Calculated properties

| Crystal | Symmetry | System | Theory | Remark | Result |
|---|---|---|---|---|---|
| Hg₂Cd₂STe₃ | R3m | (112̄0) surface plane, 4.5 Å thin film | PBEsol+D3(BJ) | - | ionisation energy 5.32 eV |
| CuH₃NCl | I2₁3 | neutral N vacancy (V_N), simulation box of 48 atoms | r2SCAN | - | average outward relaxation of the first-neighbor shell around the defect -0.263 angstrom; largest displacement of a host atom 1.359 angstrom |
| NiPdFeMn | P3m1 | (112̄0) surface plane, 6.4 Å thin film | r2SCAN | doubtful | surface formation energy 1.84 J m-2 |
| BiAgLa₂ | P4/mmm | neutral La self-interstitial (Laᵢ), 32 atoms per supercell, pure elements as reference | PBEsol | - | defect formation energy 1.69 eV |
| Mg2Pd | I4/mcm | (100) surface, 6.3 Å film | r2SCAN | - | work function Φ 3.36 eV |
| Al₃CuMg₃Ge₂ | P6̄2m | - | MS-PBEl | - | formation enthalpy -0.19 eV/atom |
| HfTiSb | P4/nmm | In substituting for Sb, 1 in 8 | TM | - | near-Fermi-level density of states (DOS, window half-width ≈ 0.4 eV) 0.665 states/eV per atom |
| MoGeSi | P4/nmm | (100) surface plane, 8.5 Å thin film | HSE06 | doubtful: it includes the strain energy of another functional's geometry | surface formation energy 2.26 J m-2 |
| In3Ga2Al2P7 | R3m | neutral P vacancy (site 5 of 7), 42-atom cell | vdW-DF2 | doubtful | total magnetization of the cell 0.299 Bohr magnetons; largest atomic spin magnetic moment 0.035 Bohr magnetons |
| kesterite ZnCu₂GeTe₄ | - | Hf-for-Zn substitution (Hf_Zn), sublattice concentration 1/4 | r2SCAN | - | calculated ε(lowest unoccupied) − ε(highest occupied) 0.000 eV |
| PtSiS | - | thin (100)-oriented layer, about 9 Å thick, with selenium in place of the outermost sulfur | MS-B86bl | - | calculated bandgap 0.20 eV |
| CaAl2Te4 | Cccm | Ge substituting for Al, 1 in 12 | BEEF-vdW | doubtful: it includes the strain energy of another functional's geometry | ΔE_sub 1.43 eV |
| Cs2CdPb | Cmcm | - | PBEsol | - | formation enthalpy -0.18 eV/atom |
| HgCdMgS₃ | Cm | neutral Cd-on-Mg antisite defect (Cd_Mg) (site 2 of 2), simulation box of 24 atoms | r2SCAN+D4 | - | calculated widest band gap in the vicinity of the Fermi level 1.360 eV; calculated ε(lowest unoccupied) − ε(highest occupied) 1.360 eV |
| ZrTl₂Br₆ | R3̄ | two-dimensional crystal, layer count 1 | rVV10 | - | calculated bandgap 2.56 eV |
| ordered In₀.₈₇₅Ga₀.₁₂₅Te | C2 | neutral In vacancy (V_In) (site 4 of 5), 32 atoms per supercell, pure elements as reference | HSE06 | doubtful: it includes the strain energy of another functional's geometry | defect formation energy 0.16 eV |
| AlCdCl₄ | P1̄ | - | r2SCAN+D3(BJ) | doubtful | hole effective mass (harmonic mean over directions) 2.652 m_0 |
| CoIrGe₂Si₂ | C2/m | - | PBEsol | - | cell length a 6.771 angstrom; cell length b 3.931 angstrom; lattice parameter c 7.064 angstrom; ρ 8.431 g/cm³; ⟨dNN⟩ 2.361 angstrom; mean bond length at the Co site for 8-fold coordination 2.361 angstrom |
| Si5GeSn4 | Imm2 | neutral Sn vacancy (site 3 of 4), 30-atom cell, from the pure elements | LDA | doubtful: it includes the strain energy of another functional's geometry | defect formation energy 3.45 eV |
| Nb4VMn5 | P4/mmm | (110) surface, 8.5 Å film | r2SCAN+rVV10 | doubtful: it includes the strain energy of another functional's geometry | surface formation energy 2.49 J m-2 |
| Cd3Zn5S5Se3 | Cm | neutral Zn vacancy (site 4 of 5), 32-atom cell, from the pure elements | r2SCAN+D3(BJ)-ATM | - | defect formation energy 4.37 eV |
| Ti₂PdGe₂ | P4/mbm | (100) surface plane, 12.8 Å thin film | optB88-vdW | - | near-Fermi-level density of states (DOS, window half-width ≈ 0.2 eV) 0.907 states/eV per atom |
| Cu₃Co₂Ti₃ | P6̄2m | (101̄0) surface plane, 11.2 Å thin film | r2SCAN | - | ⟨dNN⟩ 2.421 angstrom; distance between the top and bottom atomic planes of the slab 9.735 angstrom; minimum atomic pair distance r_min 2.309 angstrom |
| Sc₆YLa | P6̄m2 | Zr-for-Sc substitution (Zr_Sc) (site 2 of 2), doped with 8.33% zirconium | PBEsol | - | near-Fermi-level density of states (DOS, window half-width ≈ 0.4 eV) 1.617 states/eV per atom |